- LaO₈V₂Y in I4̄m2: HLE17 conduction-band effective mass 1.88 m₀
- Cs3NbSeTe3 in R3m: r2SCAN conduction-band effective mass 1.07 m₀